Compound & Case & Functional & Remark & Onset of the O K-edge absorption (where the cross-section reaches 0.25 Mb) [eV] & Centroid of the O K-edge absorption (over 528 to 548 eV) [eV] & Peak energy of the O K-edge absorption (1st of 2 peaks) [eV] & Peak energy of the O K-edge absorption (2nd of 2 peaks) [eV] \\
\hline
amorphous InGaZnO₄ with a low mass density of 5.24 g cm⁻³ & O atom (neighbours Zn at 1.95 Å (which has 4 O), Zn at 1.98 Å (4 O), In at 2.09 Å (5 O), In at 2.24 Å (6 O)), melt-quench model no. 6, without defects, 1 eV smearing, energy calibration from the experimental ZnO peak position & r2SCAN with a full core hole & such values missed their lab check; a learned potential made the glass & 531.87 & 538.54 & 534.8 & 538.2 \\